formula	symmetry	theory	result
orthorhombic TaRh₂	Pnma, #62	DFT (r2SCAN)	volume per atom 15.1 Å³/atom
B2 PdZn	-	DFT (r2SCAN)	enthalpy of formation -0.58 eV/atom